Computed values

Crystal; Space group; System; Method; Remark; Result
RbZn₄P₃; R-3m, No. 166; Si_P center (4-fold site), 1 out of 12; DD-r2SCANH; doubtful; "calculated maximum bandgap in the neighbourhood of the Fermi energy 0.556 eV; total magnetic moment per cell 0.000 Bohr magnetons; largest atomic spin magnetic moment 0.000 Bohr magnetons"
Mg₅Rh₆Cu(001) surface; Immm, No. 71; slab thickness = 6.5 Å; PET-MAD-S 1.6 (machine-learned potential); -; surface energy per unit area 1.81 J/m²